| crystal | space group | method | formation energy [eV per atom] |
|---|---|---|---|
| U$_2$VS$_6$ | P2$_1$/c, No. 14 | r²SCAN | -1.53 |